Simulation summary

Mg2SnSiN4 (P2_1), As replacing N (As(N)) (site 4 of 4), on 1 of 16 sublattice sites by DFT (PBEsol) => energy of substitution 2.4 eV
AlB2-type TaB2, vanadium replacing Ta, on 1 of 8 sublattice sites by hybrid DFT (HSE06) (remark: doubtful: it includes the strain energy of another functional's geometry) => energy of substitution -0.1 eV
ErPt2 (Fd-3m), Ta replacing Er (Ta(Er)), on 1 of 8 sublattice sites by DFT (PBEsol) (remark: not the ground state; doubtful) => energy of substitution 3.1 eV
Ba2YB2O6Cl (P2_1/m), Lu replacing Y (Lu(Y)), on 1 of 4 sublattice sites by PET-OMat-S (machine-learned potential) => energy of substitution -0.1 eV
BaNb2O6 (Pbam), Re replacing Nb (Re(Nb)), on 1 of 8 sublattice sites by r2SCAN+rVV10 => energy of substitution 5.2 eV
GaAl5As3Sb3 (P3m1), Si substituting for As (next to 3 Al and 1 Ga), 1 in 12 by MACE-MPA-0 (machine-learned potential) => energy of substitution 1.3 eV
Yb5Cu2Cd (Fmmm), Lu replacing Yb (Lu(Yb)) (3-fold site), on 1 of 20 sublattice sites by SevenNet-l3i5 (machine-learned potential) => energy of substitution 0.2 eV
TiRu4Al3 (I4/mmm), Pt replacing Ru (Pt(Ru)), on 1 of 16 sublattice sites by DFT (r2SCAN) => energy of substitution -1.4 eV
ZrS (I4_1md), Ti replacing Zr (Ti(Zr)), on 1 of 18 sublattice sites by DFT (PBEsol) => energy of substitution 0.5 eV
ordered InAs0.875Sb0.125 (P-4m2), Ti replacing In (Ti(In)) (next to 3 As and 1 Sb), on 1 of 16 sublattice sites by DFT (PBEsol) => energy of substitution 0.4 eV
TiSe2, S substituting for Se in a sheet, 1 in 24 by PET-OMat-S (machine-learned potential) => energy of substitution -0.3 eV
Sc2Sn3Bi (I4_1/amd), Sb replacing Sn (Sb(Sn)) (next to 2 Bi, 6 Sc and 4 Sn), on 1 of 12 sublattice sites by DFT (r2SCAN) => energy of substitution -0.2 eV